First-principles data

## low-density a-InGaZnO$_{4}$ (ρ = 5.53 g/cm³), Zn atom (bonded to 4 O; 3.29 Å from the defect) at an O vacancy holding two H (charge +2; as one H on metal and a hydroxyl; the missing O was bonded to 1 Ga and 2 Zn; nearest metals Ga at 2.1 Å, Zn at 2.2 Å, Zn at 2.5 Å, Zn at 3.3 Å and Ga at 3.9 Å)
HSE06 on r²SCAN geometries results
remark: such values missed their lab check; a learned potential made the glass
zinc-67 quadrupolar coupling C_Q: 29.6 MHz